Simulation summary

At the TPSS level, substitutional Ga on the B site in ytterbium orthoborate (YbBO<sub>3</sub>) (R-3c) (site fraction 1/8) (remark: doubtful: it includes the strain energy of another functional's geometry) shows a substitution energy of 2.83 eV.
According to HSE06, substitutional Ge on the Ga site (14-fold site) in Ru<sub>3</sub>PtGa<sub>4</sub> (R-3m) (site fraction 1/16) has a substitution energy of 0.16 eV.
According to PBEsol, substitutional Pt on the Ni site in CaNi<sub>2</sub>O<sub>5</sub> (Pmmn) (site fraction 1/8) has a substitution energy of 1.69 eV.
At the LDA level, substitutional Cu on the Ir site in Hf<sub>2</sub>MnIr (Fm-3m) (site fraction 1/8) (remark: doubtful: it includes the strain energy of another functional's geometry) shows a substitution energy of 2.02 eV.